First-principles data

Compound	System	Method	Remark	log10 θ_eq of the intact molecule at 250 °C, neglecting reactions
amorphous SiO2 surface bearing 4.1 OH groups per nm²	RuO4 adsorbed on a full inhibitor layer of acetic acid (bound by AcOH + OH* → C2H3O2* + H2O; 3.4 per nm²), 1.45 nm² cell, gas at 10 Pa	transition-state theory on r2SCAN+rVV10	not checked against measurements; one patch of a glass that a learned potential made; the slab has a lower form; with estimated vibrations	-6.5
bare Cu(111)	(cyclopentadienyl)tris(dimethylamido)hafnium adsorbed on a full inhibitor layer of trichloro(propyl)silane (bound by Si(nPr)Cl3 → SiC3H7Cl2* + Cl*; 2.0 per nm²), 1.48 nm² cell, gas at 10 Pa	transition-state theory on optB88-vdW//r2SCAN+rVV10	not checked against measurements; with estimated vibrations	-5.9
clean TiN(100)	butyltrihydroxysilane adsorbed, 1.16 nm² cell, gas at 10 Pa	transition-state theory on r2SCAN+rVV10	not checked against measurements	0.0
native copper oxide modeled as Cu2O(100) with 5.6 bridging OH nm⁻²	H2O adsorbed on a full inhibitor layer of aniline (bound by aniline + OH* → C6H6N* + H2O; 4.2 per nm²), 1.43 nm² cell, gas at 10 Pa	transition-state theory on r2SCAN+rVV10	this method missed its lab check on layers' densities and losses	-7.9